Computed values

* TaVCN (Pmm2): PBEsol net magnetic moment 0.00 μB/atom
* half-Heusler MnPtSb: PBEsol net magnetic moment 1.35 μB/atom; vs measured: saturation moment per atom = 1.38 μB (C1b)
* barium ferroniobate (P4/mmm, #123), biaxial ε∥ = +1.6%, (110) plane: LAK net magnetic moment 0.48 μB/atom
* FeCoB (Amm2, #38), uniaxial [100] strain of +3%: LAK net magnetic moment 1.46 μB/atom
* BaPt2Ni2As6 (C2/c, #15): PBE net magnetic moment 0.00 μB/atom
* YFO (Pm-3m, #221): PBE+U net magnetic moment 1.00 μB/atom
* Co5Pt2Cu (P3m1): LDA (VWN) net magnetic moment 1.09 μB/atom
* Pt2MnSe3 (P-3m1, #164), constrained to the Pt2HgSe3 lattice: LDA net magnetic moment 0.78 μB/atom
* CaMnS2 (I41/amd, #141): r2SCAN net magnetic moment 0.00 μB/atom
* Mg3NiBi (P42/mnm, #136): PBE net magnetic moment 0.00 μB/atom
* CrNiSe2 (P-3m1), at 2.5 GPa: HSE06 net magnetic moment 0.50 μB/atom
* BiVO3 (R3m): r2SCAN net magnetic moment 0.40 μB/atom
* MnRhNiSn (F-43m, #216): r2SCAN net magnetic moment 1.24 μB/atom; vs measured: MnRhNiSn (L2_1 Heusler, Fm-3m): saturation moment per atom = 1.01 μB
* manganese gallium sulfide, 2D sheet, +2.25% in-plane biaxial strain: PW91 net magnetic moment 0.64 μB/atom
* Sr2TiMnO6 (P4/mmm), at 8 GPa: PBE (remark: not the ground state) net magnetic moment 0.30 μB/atom
* MnCoBi (Pnma, #62): PW91 net magnetic moment 1.45 μB/atom